compound & symmetry & method & remark & formation energy [eV per atom] \\
\hline
La2MgO4 & I4/mmm & SevenNet-l3i5 (machine-learned potential) & - & -3.16 \\
Mo2WZr3N6 & P3m1 & LAK & doubtful: it includes the strain energy of another functional's geometry & -0.77 \\